Crystal	Space group	Functional	Result
L21 AlZrCu<sub>2</sub>	-	r²SCAN	density ρ 6.82 g/cm3; formation energy ΔE<sub>cp</sub> relative to the most competing phases 7 meV per atom; cohesive energy 4.66 eV atom⁻¹; density of states at the Fermi level 0.30 per eV per atom
Cu2TeBr	R3m	rev-vdW-DF2	density ρ 5.74 g/cm3; formation energy ΔE<sub>cp</sub> relative to the most competing phases 49 meV per atom; density of states at the Fermi level 0.49 per eV per atom
GaZn<sub>15</sub>Mg<sub>15</sub>NaTe<sub>32</sub>	P1	HSEsol	density ρ 4.68 g/cm3
Zr2O	P-3m1	r²SCAN	density ρ 6.82 g/cm3; cohesive energy 6.64 eV atom⁻¹; density of states at the Fermi level 0.28 per eV per atom